GGA-PBE gives tetragonal RbPbI2Br in #123 (remark: doubtful: it includes the strain energy of another functional's geometry) a structural energy difference relative to the Pmmm form of -12.44 meV atom⁻¹.